Computed values

Task: estimate the DD-PBE0 on HSE06 geometries result for the Ti_Si–Si_C center in 4H-silicon carbide (P6_3mc, hexagonal) (4H polytype, charge +1, spin 1/2, on the quasi-cubic site of C and the quasi-cubic site of Si, about C3v symmetry, nucleus: Si with 3 Si at 2.19 to 2.20 Å and 1 Ti at 2.49 Å, part of the defect and with the most spin) (remark: the isotropic part lacks core polarization).
Answer: ²⁹Si isotropic hf coupling (Axx + Ayy + Azz)/3 -119 MHz and anisotropic HF interaction constant b for ²⁹Si (defined by A∥ = a + 2b) -49.8 MHz

Q: What does PBEsol on HSE06 geometries give for Zn on Si's site next to interstitial Ni in diamond cubic Si (Fd-3m) (charge 0, spin 1, about C3v symmetry, nucleus: Si with 4 Si at 2.36 to 2.37 Å, 2.97 Å from the atom with the most spin, mean of 3 alike) (remark: the ground state is unsure; the isotropic part lacks core polarization)?
A: The ²⁹Si isotropic hf coupling (Axx + Ayy + Azz)/3 is -6.38 MHz and the anisotropic HF interaction constant b for ²⁹Si (defined by A∥ = a + 2b) is -0.32 MHz.